With TASK, we obtain for BaCaNH (P63mc) (+1.2% uniaxial strain along [0001]) a mean electron mass of 2.72 electron masses.